First-principles data

Ga$_8$In$_7$CuSb$_{16}$ [I$\bar{4}$2m] | r2SCAN+rVV10 | formation energy -0.15 eV per atom
Al$_2$Mn$_3$Th [P6/mmm], (10$\bar{1}$0) surface | DFT-r2SCAN (remark: on the ThMn side of (10−10), next to Mn and Th, at a higher saddle than the lowest, with the bond at 1.23 Å) | transition-state energy for splitting N2 in r2SCAN -1.034 eV
TaScN$_2$ [P6$_3$/mmc], (10$\bar{1}$0) surface | the study of adsorption in BEEF-vdW (on RPBE's structures) | spread of the adsorption energy of O over BEEF-vdW's ensemble 0.20 eV
WLa$_2$N$_3$ [Immm] | DFT-r2SCAN | volume 15.9 Å³ per atom
AlZnAsSe [R3m] | DFT-r2SCAN | electronic permittivity by r2SCAN 7.30
clinopyroxene CaZnGe2O6 [C2/c], (010) surface | DFT-r2SCAN | surface energy 0.84 J/m²
YPd2Ga [Pnma], (101) surface | RPBE (remark: on (101), S next to Y, H to Pd) | barrier to splitting adsorbed H2S in RPBE 0.03 eV | transition-state energy for splitting H2S in RPBE -0.501 eV
(102)-oriented tetragonal Al2BiSb surface [I-42d, tetragonal] | r2SCAN+rVV10 | surface energy 0.67 J/m²
VMn$_7$Li$_{16}$Te$_8$O$_{48}$ [R3] | r2SCAN+U | largest atomic moment 2.64 μB | magnetisation 0.34 T | lead of parallel spins over the best other order 2 meV per magnetic atom
Pd15P2 [R-3], (11-26) surface | r2SCAN+rVV10 | surface energy 1.85 J/m²
BiNaCl$_4$ [P2/c], (010) surface, slab: large | the study of adsorption in HSE06+D4 (starting from r2SCAN's structures) | adsorption energy of N2 by HSE06+D4 -0.18 eV
CoFe$_4$ [I4/m], (231) surface | DFT-r2SCAN | surface energy 2.73 J/m²